DFT results

## CaGe$_3$S$_4$ (Cmcm)
r²SCAN results
average net Bader charge per Ca atom: 1.53 e
average net Bader charge per Ge atom: 0.88 e
average net Bader charge per S atom: -1.04 e